Simulation summary

Task: estimate the PBEsol result for Mg3Cd2HgSe6 (space group P3m1).
Answer: elastic stiffness c13 36.03 GPa, elastic stiffness c33 74.59 GPa, elastic stiffness c44 12.57 GPa, νH 0.368, longitudinal wave velocity of the polycrystalline aggregate 3.734 km s⁻¹ and isotropic aggregate VS 1.705 km s⁻¹

Task: estimate the PBEsol result for AgTlO2 (space group R-3m).
Answer: elastic stiffness c13 85.78 GPa, elastic stiffness c33 260.6 GPa, elastic stiffness c44 7.05 GPa and νH 0.411

Q: What does PBEsol give for wurtsalt ZnZrN2?
A: The elastic stiffness c13 is 98.96 GPa, the elastic stiffness c33 is 355.5 GPa, the elastic stiffness c44 is 51.00 GPa, the νH is 0.307, the longitudinal wave velocity of the polycrystalline aggregate is 6.966 km s⁻¹ and the isotropic aggregate VS is 3.675 km s⁻¹.

Q: What does r2SCAN give for InTe2 (space group P-3m1)?
A: The elastic stiffness c13 is 35.47 GPa, the elastic stiffness c33 is 67.37 GPa, the elastic stiffness c44 is 8.54 GPa, the νH is 0.372, the longitudinal wave velocity of the polycrystalline aggregate is 3.136 km s⁻¹ and the isotropic aggregate VS is 1.416 km s⁻¹.

Q: What does HSE12 give for SrGe2Te3 (space group P-3m1)?
A: The elastic stiffness c13 is 32.52 GPa, the elastic stiffness c33 is 81.28 GPa, the elastic stiffness c44 is 46.24 GPa, the νH is 0.212, the longitudinal wave velocity of the polycrystalline aggregate is 3.979 km s⁻¹ and the isotropic aggregate VS is 2.404 km s⁻¹.

Q: What does PBEsol give for ordered Ba0.25Sr0.75S (space group P4/mmm)?
A: The elastic stiffness c13 is 18.28 GPa, the elastic stiffness c33 is 116.9 GPa, the elastic stiffness c44 is 23.31 GPa, the νH is 0.244, the longitudinal wave velocity of the polycrystalline aggregate is 4.878 km s⁻¹ and the isotropic aggregate VS is 2.838 km s⁻¹.

Q: What does r2SCAN give for Mo2WAl (space group P4/mmm)?
A: The elastic stiffness c13 is 189.9 GPa, the elastic stiffness c33 is 349.4 GPa, the elastic stiffness c44 is 91.46 GPa, the νH is 0.338, the longitudinal wave velocity of the polycrystalline aggregate is 5.699 km s⁻¹ and the isotropic aggregate VS is 2.822 km s⁻¹.

Q: What does PBEsol give for SrPdAs (space group P-6m2) (cell parameters taken from BaPdAs)?
A: The elastic stiffness c13 is 17.20 GPa, the elastic stiffness c33 is 66.65 GPa, the elastic stiffness c44 is 18.02 GPa, the νH is 0.289, the longitudinal wave velocity of the polycrystalline aggregate is 3.754 km s⁻¹ and the isotropic aggregate VS is 2.046 km s⁻¹.

Task: estimate the r2SCAN result for BeCd3S2Te2 (space group R3m).
Answer: elastic stiffness c13 35.42 GPa, elastic stiffness c33 101.8 GPa, elastic stiffness c44 13.98 GPa, νH 0.343, longitudinal wave velocity of the polycrystalline aggregate 3.874 km s⁻¹ and isotropic aggregate VS 1.894 km s⁻¹

Task: estimate the HSE06 result for CrGa (space group P4/nmm).
Answer: elastic stiffness c13 134.0 GPa, elastic stiffness c33 187.7 GPa, elastic stiffness c44 132.8 GPa, νH 0.265, longitudinal wave velocity of the polycrystalline aggregate 6.121 km s⁻¹ and isotropic aggregate VS 3.459 km s⁻¹

Q: What does HISS give for Ta2CrCu (space group P4/mmm)?
A: The elastic stiffness c13 is 154.8 GPa, the elastic stiffness c33 is 298.4 GPa, the elastic stiffness c44 is 42.56 GPa, the νH is 0.380, the longitudinal wave velocity of the polycrystalline aggregate is 4.651 km s⁻¹ and the isotropic aggregate VS is 2.043 km s⁻¹.

Q: What does LDA give for Rb3NbO4 (space group I-42m)?
A: The elastic stiffness c13 is 35.43 GPa, the elastic stiffness c33 is 45.36 GPa, the elastic stiffness c44 is 11.17 GPa, the νH is 0.397, the longitudinal wave velocity of the polycrystalline aggregate is 3.683 km s⁻¹ and the isotropic aggregate VS is 1.523 km s⁻¹.

Q: What does PBEsol give for ordered ScZr0.5Ti0.5Co2 (space group P4/mmm)?
A: The elastic stiffness c13 is 100.4 GPa, the elastic stiffness c33 is 248.7 GPa, the elastic stiffness c44 is 55.11 GPa, the largest on-site spin moment is 0.695 μ_B, the νH is 0.315 and the longitudinal wave velocity of the polycrystalline aggregate is 5.737 km s⁻¹.

Q: What does optB88-vdW give for Cu2ZnTiS4 (space group I-4)?
A: The elastic stiffness c13 is 72.87 GPa, the elastic stiffness c33 is 100.7 GPa, the elastic stiffness c44 is 24.60 GPa, the νH is 0.388, the longitudinal wave velocity of the polycrystalline aggregate is 5.202 km s⁻¹ and the isotropic aggregate VS is 2.225 km s⁻¹.

Q: What does PBEsol+U+D3(BJ) give for GdSc2ZnN (space group P4/mmm)?
A: The elastic stiffness c13 is 37.04 GPa, the elastic stiffness c33 is 243.7 GPa, the elastic stiffness c44 is 64.00 GPa, the largest on-site spin moment is 7.026 μ_B, the νH is 0.227 and the longitudinal wave velocity of the polycrystalline aggregate is 5.774 km s⁻¹.

Task: estimate the r2SCAN result for KAgH3 (space group I4/mmm).
Answer: elastic stiffness c13 12.95 GPa, elastic stiffness c33 39.43 GPa, elastic stiffness c44 20.70 GPa, νH 0.215, longitudinal wave velocity of the polycrystalline aggregate 3.315 km s⁻¹ and isotropic aggregate VS 1.997 km s⁻¹

Task: estimate the PBEsol result for SrLiSb (space group P6_3/mmc).
Answer: elastic stiffness c13 20.53 GPa, elastic stiffness c33 48.63 GPa, elastic stiffness c44 31.54 GPa, νH 0.178, longitudinal wave velocity of the polycrystalline aggregate 4.125 km s⁻¹ and isotropic aggregate VS 2.582 km s⁻¹

Task: estimate the rev-vdW-DF2 result for Li2TiBr6 (space group P-31m).
Answer: elastic stiffness c13 4.51 GPa, elastic stiffness c33 26.04 GPa, elastic stiffness c44 5.20 GPa and νH 0.252

Task: estimate the PBEsol result for V8Ru3Pd (space group P4/mmm).
Answer: elastic stiffness c13 175.4 GPa, elastic stiffness c33 337.1 GPa, elastic stiffness c44 85.27 GPa, largest on-site spin moment 0.235 μ_B, νH 0.343 and longitudinal wave velocity of the polycrystalline aggregate 6.377 km s⁻¹

Q: What does PBEsol give for Li3PSe4 (space group I-42m)?
A: The elastic stiffness c13 is 26.68 GPa, the elastic stiffness c33 is 29.18 GPa, the elastic stiffness c44 is 14.66 GPa, the νH is 0.369, the longitudinal wave velocity of the polycrystalline aggregate is 3.429 km s⁻¹ and the isotropic aggregate VS is 1.563 km s⁻¹.

Task: estimate the PBEsol result for CuAl3As2S2 (space group P-4m2).
Answer: elastic stiffness c13 62.76 GPa, elastic stiffness c33 108.2 GPa, elastic stiffness c44 45.70 GPa, νH 0.303, longitudinal wave velocity of the polycrystalline aggregate 5.928 km s⁻¹ and isotropic aggregate VS 3.149 km s⁻¹

Task: estimate the PBEsol result for CaIn2As (space group P4/mmm).
Answer: elastic stiffness c13 31.10 GPa, elastic stiffness c33 56.18 GPa, elastic stiffness c44 10.56 GPa, νH 0.359, longitudinal wave velocity of the polycrystalline aggregate 3.296 km s⁻¹ and isotropic aggregate VS 1.547 km s⁻¹

Task: estimate the GFN1-xTB (tight binding) result for GeSi4C5 (space group P3m1).
Answer: elastic stiffness c13 82.22 GPa, elastic stiffness c33 431.6 GPa, elastic stiffness c44 110.2 GPa, νH 0.230, Vickers hardness predicted by an empirical model 19.58 GPa and longitudinal wave velocity of the polycrystalline aggregate 10.21 km s⁻¹

Task: estimate the HSE06 result for ZnTiGa2 (space group P4/mmm).
Answer: elastic stiffness c13 60.90 GPa, elastic stiffness c33 226.2 GPa, elastic stiffness c44 66.69 GPa, νH 0.230, longitudinal wave velocity of the polycrystalline aggregate 5.542 km s⁻¹ and isotropic aggregate VS 3.284 km s⁻¹